Simulation summary

Formula & Symmetry & Case & Theory & Remark & Result \\
\hline
V$_{4}$NbGd & P-3m1, #164 & - & PBE+U & - & enthalpy of formation 0.2 eV per atom \\
ZrBi$_{2}$PbO$_{6}$ & R32, #155 & - & HSE06 hybrid DFT & - & theoretical band gap 1.8 eV \\
CuGaInO$_{4}$ & R3m, #160 & - & PBE+D3(BJ) & - & electronic density of states near the Fermi level (within about 0.2 eV) 0.298 states/eV per atom; spin polarisation of the electronic states near the Fermi level -88.40 %; maximum atom-resolved spin moment 0.617 μ_B \\
GeSb$_{2}$S$_{2}$Te$_{2}$ & R-3m, #166 & - & DFT-LDA & doubtful & electronic density of states near the Fermi level (within about 0.2 eV) 0.045 states/eV per atom \\
ordered Sn$_{0.25}$Ge$_{0.25}$Si$_{0.5}$O$_{2}$ & Pmmm, #47 & - & rigid-ion Morse (force field) & - & bulk modulus 278 GPa \\
Y4BiAsO4 & C2/m & -4.5% uniaxial strain along [010] & DFT (PBEsol) & - & theoretical band gap 0.0 eV \\
Zn2TiSnO6 & R3 & +0.5% uniaxial strain along [0001] & DFT (PBEsol) & - & strain energy E$_{s}$ 0.129 meV atom⁻¹; axial stress under uniaxial loading (tensile positive) 0.978 GPa \\
Ta$_{2}$AuLiO$_{6}$ & R3, #146 & using the LiAgTa$_{2}$O$_{6}$ cell parameters & HSE03 & - & theoretical band gap 2.7 eV \\
ZrSe2 & Fm-3m & - & DFT (PBE) & - & average volume per atom 24 Å³/atom \\
TlCsAs$_{2}$F$_{12}$ & P-1, #2 & - & DFT (PBE) & - & average volume per atom 18 Å³/atom \\
lithium trisulfide & Cmc2$_{1}$, #36 & - & DFT (PBEsol) & - & effective mass of electrons 0.60 m_e \\
quartz-type germanium dioxide & - & +2% equibiaxial strain in (10-10), other strain components zero & DFT (PBE) & doubtful & orientationally averaged effective hole mass (harmonic average) 4.687 m_e \\